r2SCAN+rVV10 predicts that LiCrS2 in No. 164 has a magnetization M of 0.00 μB per atom.
r2SCAN gives AuTl3 in No. 221 a magnetization M of 0.00 μB per atom.
PBE predicts that NaLiAuBi in No. 38 has a magnetization M of 0.00 μB per atom.
r2SCAN predicts that potassium metavanadate (KVO3) in No. 148 has a magnetization M of 0.00 μB per atom.